{"formula": "a shorted capacitor of polar (Pca21) Hf0.5Zr0.5O2 (001) between N-ended TiN(111) electrodes", "case": "6 cation planes thick, ordered alloy, rock-salt TiN strained to fit the film, abrupt single-domain model, polarization counted from cubic fluorite, at the interface that the polarization points toward", "xc": "r2SCAN+rVV10", "remark": "not checked against measurements; an electrode reconstructed; the film reconstructed here", "Hf(film)–Ti(electrode) contacts per unit interface area [per nm²]": 11.4, "minimum Hf(film)–Ti(electrode) interatomic distance d_min [Å]": 3.21, "average Hf(film)–Ti(electrode) contact distance [Å]": 3.53}